DFT results

Compound, Symmetry, System, Functional, Remark, Result
bare Mo(110) surface, -, "reaction [C6H5N]H* + Mo(NMe2)4 → [C6H5N]Mo(NMe2)3* + HNMe2 (Mo(NMe2)4 = tetrakis(dimethylamido)molybdenum) at a full inhibitor layer of aniline (bound by aniline → C6H6N* + ½ H2; 2.6 per nm²), in-plane cell area 1.54 nm², pressure of the gas 10 Pa", transition-state theory on optB88-vdW//r2SCAN+rVV10, not checked against measurements; with estimated vibrations, "log10(r_net / s⁻¹) per site at 150 °C, competing reactions neglected -14.5; log10(r_net / s⁻¹) per site at 250 °C, competing reactions neglected -12.7; log10(r_net / s⁻¹) per site at 350 °C, competing reactions neglected -11.5"
homogeneous gas reaction in which ZnCl2 and BH3 swap ligands to yield ZnHCl and BH2Cl, -, -, r2SCAN-D4//ωB97X-D3(BJ), not checked against measurements, 298 K reaction enthalpy 6.0 kJ mol⁻¹
the reaction Ni(PF3)4* → Ni(PF3)3* + PF3* on Ni-terminated δ-Ni2Si(100) (axes b < a < c), -, -, rev-vdW-DF2, "this method missed its lab check; the barrier may be too low, as DFT didn't follow the whole path; no saddle, as the path falls straight to the products; a reactant or product has no intact minimum; the top lies below the separated reactants or products", "top of the proposed energy profile, referenced to the adsorbed reactant -0.02 eV; highest energy on the proposed pathway, relative to the vapour-phase reactant -0.59 eV"
"Br-substituted a-HfO2 (initially bare, 5.0 O nm⁻² replaced, 2 Br for each)", -, "removal of one surface atom as HfBr4(g), surface unit cell of 1.20 nm²", r2SCAN+rVV10, "not checked against measurements; a rebuilt layer, which a real surface needn't reach; an upper bound; one patch of a glass that a learned potential made", "removal energy at the easiest site found, with any ligands taken from the surface 0.92 eV"
the reaction cyclo[C(CF3)CHC(CF3)OSiO]* → SiOC(CF3)(CHC(CF3)(O))* on Rh(211), -, -, harmonic transition-state theory on rev-vdW-DF2, this method missed its lab check on barriers, "log10(kf/s⁻¹) at 200 °C 7.5; log10(kf/s⁻¹) at 300 °C 8.4; log10(kf/s⁻¹) at 400 °C 9.1; 300 °C reverse rate constant, log10(k/s⁻¹) 9.1"
gas-phase dissociative electron attachment e⁻ + Nb(vinyl)F4 → Nb(vinyl)F3⁻ + F, -, -, B2GP-PLYP-D3(BJ)//ωB97X-D3(BJ), not checked against measurements; a ground state's spin is unsure, 0 K thermochemical threshold energy 4.22 eV
"OH adsorbed on fluorinated bixbyite Y2O3(111), with 3.1 bridging F per nm²", -, "coverage 0.52 per nm², intact", HSE06-D3//r2SCAN+rVV10, "not checked against measurements; the gap nearly closes, so it's sensitive to the cell and method; a bond of the surface opens", adsorption energy (negative if bound) -1.69 eV
the gas-phase dissociation Zn(OH)(Me-amd)⁺ → Zn(Me-amd) + OH⁺, -, "Me-amd: N,N'-dimethylacetamidinato", ωB97M-V//ωB97X-D3(BJ), not checked against measurements, ΔE of dissociation at 0 K 9.60 eV
reaction of [BF2(OH)(H2O)] with HF in water to give [BF3(H2O)] and H2O, -, -, LC-ωPBE-D3(BJ)/SMD//B3LYP-D4 with no outer waters, "not checked against measurements, and ωB97M-V/SMD's mean absolute error on binding constants is 8.1 log units", log_10 K (25 °C) 5.3
diamond cubic silicon, #227, "V_{Si}-F_{i} complex, lowest-energy configuration for each charge state", DD-r2SCAN, -, "(1+/0) thermodynamic transition level above the valence band edge 0.33 eV; pressure coefficient of the (+1/0) transition level relative to the valence band maximum -38 meV/GPa; pressure coefficient of the (+1/0) transition level relative to the conduction band, as depth below the CBM 21 meV/GPa"
regular O atom near the a-Al2O3/a-InGaZn4O7 interface, -, "6.4 Å into the amorphous InGaZn4O7 from interface 1, total charge +1, reaction: O-H → H on another O, sought towards the channel's middle", r2SCAN + harmonic transition-state theory, one path at one site in one model; only H's modes are counted; no tunnelling; not checked against measurements, "forward kinetic isotope effect, kH/kD, at 125 °C 3.3; forward kinetic isotope effect, kH/kD, at 400 °C 2.2"
β-Ga2O3, C2/m, "Ta on Ga's site, on the 4i site with 6 O neighbours at a mean 2.00 Å", r2SCAN, -, Bader charge of the Ta atom in charge state +2 3.07 e
amorphous ternary oxide containing gallium and zinc in a mole ratio of 5 to 1, -, "O atom (bonded to 2 Ga and 1 Zn; 3.41 Å from the defect) at an O vacancy (charge 0; the missing O was bonded to 2 Ga and 2 Zn; nearest metals Zn at 1.6 Å, Ga at 1.6 Å, Zn at 2.2 Å, Ga at 2.3 Å and Ga at 3.2 Å)", r2SCAN, such values missed their lab check; a learned potential made the glass, ¹⁷O quadrupole coupling constant (C_Q) 3.32 MHz; quadrupolar asymmetry parameter ηQ 0.75
transition state of the gas-phase oxygen transfer CoCp(CO) + N2O → CoOCp(CO) + N2, -, step 1 of 2 along the triplet reaction coordinate, ωB97X-D3(BJ), -, Nα − Nβ on the first reactant fragment 1.16
the reaction Mo(N(CH3)2)2N* → Mo(N(CH3)2)N* + N(CH3)2* on Mo/N-terminated β-Mo2N(001), -, -, harmonic transition-state theory on rev-vdW-DF2, this method missed its lab check on barriers, "log10(kf/s⁻¹) at 200 °C -2.2; log10(kf/s⁻¹) at 300 °C 0.5; log10(kf/s⁻¹) at 400 °C 2.5; log10 of the reverse rate constant in s⁻¹ at 300 °C, per site at unit coverages 5.6"
rearranged form of α-cristobalite SiO2(101) with NH2, -, "recoil ejection of H from the surface, kick along the outward normal to the H atom, which has 1 H-N bond to the surface and is outermost, 1.63 nm² cell at 0 K", r2SCAN molecular dynamics, not checked against measurements, "outward kinetic energy of the emitted hydrogen atom far from the surface, estimated for a recoil of 5.469 eV 0.14 eV; outward kinetic energy of the emitted hydrogen atom far from the surface, estimated for a recoil of 7.439 eV 2.21 eV"
Ca(OH)(H2O)6⁺ (aq), -, "capped trigonal prismatic, singlet", ωB97M-V/SMD//B3LYP-D4 with no outer waters, -, IAO partial charge of Ca 1.77 e; mean q_IAO per H₂O ligand 0.01 e; intrinsic atomic orbital (IAO) charge of the hydroxo ligand -0.82 e; net atomic charge of the most positive H from IAO population analysis 0.428 e
amorphous ternary oxide containing indium and zinc in a mole ratio of 1 to 2, -, "In atom (with a share of the trapped electrons; neighbours O at 2.12, 2.13, 2.25, 2.40 and 2.57 Å; nearest metal Zn at 2.68 Å; 3.93 Å from the defect) at interstitial H (charge -1; as a hydroxyl; nearest metals Zn at 2.4 Å, In at 2.4 Å, In at 2.8 Å, Zn at 3.0 Å and In at 3.0 Å)", r2SCAN, "such values missed their lab check, which had only other elements; a learned potential made the glass; it may ionize in a larger cell; metals trap two of the electrons, and in HSE06 such forms are almost never as stable as charge +1; the sign means little, as η is near 1", QCC C_Q for In-115 -211 MHz; quadrupolar asymmetry parameter ηQ 0.98
perovskite-phase CaTiO3 with 2 aluminum substituted for titanium and 1 oxygen vacancy for every 8 formula units, -, "zero-stress geometry in P1, lowest-energy atomic arrangement found, axes chosen so that apc ≤ bpc ≤ cpc", LDA, not checked against measurements, "unit-cell dimension a 3.727 angstrom; unit-cell edge length b 3.741 angstrom; c lattice parameter 3.769 angstrom; volume per formula unit 52.55 Å3; ⟨B–X–B⟩ angle (B = octahedral cation, X = bridging anion) 154.5 deg; maximum deviation of the cell angles from 90° 0.8 deg"
Sb(OH)2(H2O)2⁺ (aq), -, "see-saw coordination, S = 0 state", B3LYP-D4/C-PCM with no outer waters, -, Sb–O(hydroxide) bond distance 1.998 angstrom; d_min(Sb–OH2) 2.350 angstrom; length of the longest antimony–water bond 2.394 angstrom
amorphous ternary oxide containing gallium and zinc in a mole ratio of 1 to 1, -, "O atom (bonded to 1 Ga and 2 Zn; 3.21 Å from the defect) at interstitial H (charge -1; as H on metal; nearest metals Zn at 1.7 Å, Zn at 1.9 Å, Ga at 2.4 Å, Ga at 3.2 Å and Zn at 3.3 Å)", r2SCAN, such values missed their lab check; a learned potential made the glass; usually not the lowest form at this charge, ¹⁷O quadrupole coupling constant (C_Q) 5.01 MHz; quadrupolar asymmetry parameter ηQ 0.12
gas-phase dissociative ionization e⁻ + PCl2(OSiMe3) → PCl(OSiMe3) + Cl⁺ + 2 e⁻, -, -, PBE0-D3(BJ)//ωB97X-D3(BJ), not checked against measurements, 0 K thermochemical threshold energy 16.47 eV
homogeneous gas reaction VCl4 + H → VCl3 + HCl (abstraction by H), -, -, transition-state theory with Eckart tunneling on PW6B95-D3(BJ)//ωB97X-D3(BJ), not checked against measurements, common logarithm of the high-pressure limiting rate coefficient in cm³ molecule⁻¹ s⁻¹ at 100 °C -11.0; common logarithm of the high-pressure limiting rate coefficient in cm³ molecule⁻¹ s⁻¹ at 200 °C -10.8; common logarithm of the high-pressure limiting rate coefficient in cm³ molecule⁻¹ s⁻¹ at 300 °C -10.6; common logarithm of the high-pressure limiting rate coefficient in cm³ molecule⁻¹ s⁻¹ at 400 °C -10.5
GaP, F-43m, "Sb on Ga's site at the intrinsic stacking fault on (111), charge 0, relative to its site in the bulk", PBEsol on rescaled r2SCAN geometries (VASP), not checked against measurements, "site energy ΔE in a hexagonal (h) stacking environment, 0.4 Å from the centre of the planar defect towards the cation-terminated face -0.275 eV; E_site (hexagonal stacking, 2.8 Å from the fault midplane toward the anion face) -0.041 eV"